Calculations on TiCo3O8 in Immm with r2SCAN yield a shear modulus of 95 GPa and a Young's modulus of 253 GPa.
Calculations on the (100) surface of TaNb6Al in Pmm2 with r2SCAN yield a surface energy of 2.4 J/m².
With r2SCAN, we obtain for the (10-12) AuHf2C surface in P63/mmc a work function of 3.7 eV.
With r2SCAN+rVV10, we obtain for Ca3Na2Br6Cl2 in R-3m a magnetic moment of 0.0 μB per atom.
With HSEsol, we obtain for GaSb (gallium(III) antimonide) a volume of 28 Å³ per atom.
Calculations on LaSiO2N in P4/mmm with HSE06 yield a formation energy of -2.4 eV per atom.
Calculations on Sn4Sb in R-3m with r2SCAN yield a density of 6.85 g/cm³, an energy above competing phases of 99 meV/atom, a cohesive energy of 3.03 eV/atom and a states at Fermi level of 0.44 per eV per atom.
In the lab, Cu2PbGeS4 (trigonal) shows a band gap of 1.55 eV. With HSE06, we obtain for Cu2PbGeS4 in P3121 a theoretical band gap of 2.2 eV.
With r2SCAN+U with independent particles and HSE06's gap, where absorption reaches 1 per μm, we obtain for orthorhombic bismuth iron oxide (gap: HSE06, wavelength: 496, thickness: 200) (remark: by direct transitions alone, 0.21 eV above the indirect gap) a photon energy at which absorption reaches 1 per μm of 3.14 eV.
With r2SCAN, we obtain for GaLuO3 in R-3c a magnetic moment of 0.0 μB per atom.
With r2SCAN+rVV10, we obtain for Na2SnGeI3Br3 in R3 a theoretical least direct gap of 2.15 eV.
With r2SCAN with the coupling to phonons, we obtain for ZnTi4Si2B4 in Cmmm a Sommerfeld coefficient γ in r2SCAN of 13.41 mJ/(mol K²).